compound; case; functional; remark; result
amorphous Al2O3 with 7.2 OH per nm²; reaction MoOF4 → MoOF3* + F* (with one of the surface's OH pulled off it and onto the Mo), 1.11 nm² cell; ωB97M-V//r2SCAN+rVV10; "r2SCAN+rVV10 missed its lab check on barriers; one patch of a glass that a learned potential made; the slab has a lower form"; transition-state energy (relative to the separated reactants) -0.49 eV
amorphous SiO2 with 4.1×10¹⁴ OH/cm²; "reaction O-H* + HfCp2Cl2 → O-Hf(C5H5)Cl2* + CpH (HfCp2Cl2 = dichlorobis(cyclopentadienyl)hafnium) at a full inhibitor layer of acetic acid (bound by AcOH + OH* → C2H3O2* + H2O; 3.4 per nm²), less one molecule per cell,, lateral cell area: 1.45 nm²"; r2SCAN+rVV10; "not checked against measurements; one patch of a glass that a learned potential made; the slab has a lower form"; "transition-state energy (relative to the separated reactants) 0.83 eV; activation barrier (from the adsorbed state) 1.78 eV; shift of the transition-state energy by the inhibitor (inhibited less uninhibited surface, each at its best site) 0.76 eV; reaction energy (from the separated reactants to the adsorbed products) -0.52 eV; reaction energy (from the separated reactants to the separated products) -0.06 eV"
bare Cu(111); "reaction [CH3S]* + Hf(NMe2)4 → NMe2* + [CH3S]Hf(NMe2)3 (Hf(NMe2)4 = tetrakis(dimethylamido)hafnium) at a full inhibitor layer of methanethiol (bound by MeSH → CH3S* + ½ H2; 6.1 per nm²), less one molecule per cell,, 1.48 nm² cell"; optB88-vdW//r2SCAN+rVV10; not checked against measurements; "transition-state energy (relative to the separated reactants) -0.02 eV; activation barrier (from the adsorbed state) 0.62 eV; reaction energy (from the separated reactants to the adsorbed products) -0.30 eV; reaction energy (from the separated reactants to the separated products) 1.00 eV"
amorphous SiBCN with 8 at.% H (Si28B24N54C8H10 model); reaction B-N + HF → B-F + H-N of one molecule with one B-N bond, at one 1.45 Å bond picked for a low transition state and for a low product, with the attacked B bonded to 3 N, and the leaving N to 1 H and 2 B at angles of 104° and 118° to the bond; r2SCAN+rVV10; "barely checked against measurements; the glass is a bond-switching model; this glass's gap and easiest reactions may be those of defects; probably about 0.2 eV too low, to judge by coupled cluster on molecules; the highest of 2 saddles; the attacked bond doesn't fully break"; "transition-state energy (relative to the free gas and the empty glass) -0.62 eV; activation barrier (from the molecule's lowest state beside the bond) 0.14 eV"
clean Mo(110); "reaction MoO2Cl2 → MoO2Cl2* (between the inhibitors) at a full inhibitor layer of C6H6 (bound by C6H6 → C6H5* + ½ H2; 2.6 per nm²), lateral cell area: 1.54 nm²"; r2SCAN+rVV10; "not checked against measurements; the inhibitors move aside, over an unknown barrier; the top may be a constrained point on the way into the layer"; "transition-state energy (relative to the separated reactants) -0.98 eV; activation barrier (from the adsorbed state) 0.66 eV"
a-Si3N4 surface bearing 4.3 NH2 groups and 4.3 NH groups per nm²; "reaction N-H* + Ru(PhEt)(Et-chd) → N-Ru(Et-chd)(PhEt·H)* (Ru(PhEt)(Et-chd) = (1-ethyl-1,4-cyclohexadiene)(ethylbenzene)ruthenium) at a full inhibitor layer of acetic acid (bound by AcOH + NH2* → C2H3O2* + NH3; 4.3 per nm²), lateral cell area: 1.16 nm²"; optB88-vdW//r2SCAN+rVV10; "not checked against measurements; its edge-sharing tetrahedra may be unusually reactive; one patch of a glass that a learned potential made; the slab has a lower form"; "transition-state energy (relative to the separated reactants) 2.06 eV; shift of the transition-state energy by the inhibitor (inhibited less uninhibited surface, each at its best site) 1.34 eV; reaction energy (from the separated reactants to the adsorbed products) 1.57 eV"
a-Hf2Si2O5N2; reaction Si-O + H2O → Si-OH + H-O of one molecule with one Si-O bond, site-averaged over 3 representative bonds; PBE0-D3(BJ) on r2SCAN+rVV10 geometries; "barely checked against measurements; a learned potential made the glass; probably about 0.2 eV too low, to judge by coupled cluster on molecules; the search is unsure in glasses with a metal; at some sites the attacked bond doesn't fully break; a higher saddle may lie on the way; at some sites a higher saddle may lie on the way"; transition-state energy (relative to the free gas and the empty glass) 1.79 eV
amorphous HfO2 with 6.7 OH per nm²; "reaction [I]* + HfCp(NMe2)3 → NMe2* + [I]Hf(C5H5)(NMe2)2 (HfCp(NMe2)3 = (cyclopentadienyl)tris(dimethylamido)hafnium) at a full inhibitor layer of iodoethane (bound by EtI → C2H5* + I*; 1.7 per nm²), less one molecule per cell,, 1.19 nm² cell"; HSE06-D3(BJ)//r2SCAN+rVV10; "not checked against measurements; one patch of a glass that a learned potential made"; "transition-state energy (relative to the separated reactants) 0.23 eV; activation barrier (from the adsorbed state) 1.86 eV"
bare TiN(100); "reaction Ru(dmbd)(CO)3 → Ru(dmbd)(CO)2* + CO* (Ru(dmbd)(CO)3 = tricarbonyl(2,3-dimethylbutadiene)ruthenium) at a full inhibitor layer of pyridine (bound by pyridine → C5H4N* + ½ H2; 4.5 per nm²), less one molecule per cell,, 1.78 nm² cell"; rev-vdW-DF2//r2SCAN+rVV10; not checked against measurements; "transition-state energy (relative to the separated reactants) 1.20 eV; shift of the transition-state energy by the inhibitor (inhibited less uninhibited surface, each at its best site) 1.76 eV; reaction energy (from the separated reactants to the adsorbed products) 0.32 eV"
clean W(110); "reaction MoCp2H2 → MoH(C5H5)2* + H* (MoCp2H2 = bis(cyclopentadienyl)dihydridomolybdenum) at a full inhibitor layer of acetylacetone (enol) (bound by Hacac → C5H7O2* + ½ H2; 2.7 per nm²), less one molecule per cell,, lateral cell area: 1.48 nm²"; optB88-vdW//r2SCAN+rVV10; "not checked against measurements; an unconfirmed saddle"; "transition-state energy (relative to the separated reactants) -2.26 eV; shift of the transition-state energy by the inhibitor (inhibited less uninhibited surface, each at its best site) 2.01 eV"
amorphous TiO2 with 4.1×10¹⁴ OH/cm²; "reaction O-H* + Ti(NMe2)4 → O-Ti(NMe2)3* + HNMe2 (Ti(NMe2)4 = tetrakis(dimethylamido)titanium) at a full inhibitor layer of butanethiol (bound by BuSH + OH* → C4H9S* + H2O; 2.7 per nm²), less one molecule per cell,, lateral cell area: 1.46 nm²"; optB88-vdW//r2SCAN+rVV10; "not checked against measurements; one patch of a glass that a learned potential made"; "transition-state energy (relative to the separated reactants) -1.36 eV; activation barrier (from the adsorbed state) 0.32 eV; reaction energy (from the separated reactants to the adsorbed products) -2.35 eV; reaction energy (from the separated reactants to the separated products) -1.70 eV"
amorphous Ta2O5 with 4.7×10¹⁴ OH/cm²; "reaction O-[C5H13O2Si]* + HfCl4 → O-HfCl3* + [C5H13O2Si]Cl at a full inhibitor layer of trimethoxy(propyl)silane (bound by Si(nPr)(OMe)3 + H* → SiC5H13O2* + CH4O; 1.6 per nm²), lateral cell area: 1.27 nm²"; rev-vdW-DF2//r2SCAN+rVV10; "not checked against measurements; one patch of a glass that a learned potential made; the slab has a lower form"; "transition-state energy (relative to the separated reactants) 0.67 eV; activation barrier (from the adsorbed state) 1.93 eV; reaction energy (from the separated reactants to the adsorbed products) -0.43 eV; reaction energy (from the separated reactants to the separated products) 0.65 eV"
Ru(0001) surface covered by disordered RuO2 with 3.8 OH/nm² (Ru native-oxide model); "reaction O-H* + HfCl4 → O-HfCl3* + HCl at a full inhibitor layer of acetylacetone (enol) (bound by Hacac + OH* → C5H7O2* + H2O; 2.5 per nm²), lateral cell area: 1.57 nm²"; r2SCAN+rVV10; "not checked against measurements; from a constrained structure, not a true saddle; one patch of a glass that a learned potential made; the true top may be higher"; "transition-state energy (relative to the separated reactants) -1.19 eV; activation barrier (from the adsorbed state) 0.73 eV; shift of the transition-state energy by the inhibitor (inhibited less uninhibited surface, each at its best site) 0.16 eV"
clean Ru(0001); "reaction MoO2Cl2 → MoO2Cl* + Cl* at a full inhibitor layer of acetic acid (bound by AcOH → C2H3O2* + ½ H2; 7.6 per nm²), less one molecule per cell,, lateral cell area: 1.57 nm²"; rev-vdW-DF2//r2SCAN+rVV10; "not checked against measurements; from a constrained structure, not a true saddle; the top may be a constrained point on the way into the layer"; transition-state energy (relative to the separated reactants) -0.33 eV
amorphous SiOCN with 11 at.% H (Si40O40N18C10H14 model); reaction Si-C + HF → Si-F + H-C of one molecule with one Si-C bond, one typical scissile bond of 1.86 Å, first coordination shell of the attacked Si: 2 O, 1 N, 1 C, of the leaving C: 2 H, 2 Si at 109°, 110° and 112° from the bond; r2SCAN+rVV10; "barely checked against measurements; the glass is a bond-switching model; probably about 0.2 eV too low, to judge by coupled cluster on molecules"; "transition-state energy (relative to the free gas and the empty glass) 1.30 eV; activation barrier (from the molecule's lowest state beside the bond) 1.54 eV"